NbVMn₂ (Fm3̄m)
functional: r²SCAN+rVV10
remark: doubtful
avg. Fermi velocity vF: 3.865 10⁵ m/s

KLiCdO₂ (C2/m)
functional: r2SCAN meta-GGA
volume per atom: 15.3 Å³/atom

Sc4SiSeS2 (P2/m)
functional: optB88-vdW
D(E) averaged from about 0.2 eV below to about 0.2 eV above EF: 0.414 states/eV per atom

Na2YBiTe4 (P2/m), +2% biaxial strain in the (100) plane
functional: DFT-LDA
theoretical energy gap: 1.13 eV

Y₂Cu₆B (Fm3̄m)
functional: HSEsol
D(E) averaged from about 0.2 eV below to about 0.2 eV above EF: 0.559 states/eV per atom

MgSeO₄ (magnesium selenate) (Pmn2₁)
functional: HSE06 hybrid DFT
electron band mass: 0.49 m0

TaWNb2C4 (Pmm2), on the lattice of TaWMo2C4
functional: HSE12s+SOC
D(E) averaged from about 0.2 eV below to about 0.2 eV above EF: 0.467 states/eV per atom

LiCuAl₂S₄ (I4̄)
functional: DFT (PBEsol)
bulk modulus: 67 GPa

CaMg3C8 (Immm)
functional: r2SCAN meta-GGA
remark: doubtful: the cell and its end members may not have kept one structure
mixing energy relative to MgC₂ and CaC₂ in the P42/mnm structure: 31.91 meV per atom

ZrCl₃Br (Pmn2₁)
functional: HSE06+D3(BJ)
volume per atom: 32.2 Å³/atom

CdZnS₂ (I4̄2d)
functional: r²SCAN+D3(BJ)
volume per atom: 21.9 Å³/atom

In₂GaN₃ (P3̄m1)
functional: DFT-LDA
volume per atom: 11.2 Å³/atom